Computed values

formula & space group & functional & remark & energy of mixing ΔE_mix (reference states: VW and VFe, both in space group Pm-3m) [meV per atom] \\
\hline
V4Fe3W & Im-3m & RPA@PBEsol & doubtful: it includes the strain energy of another functional's geometry & 30.27 \\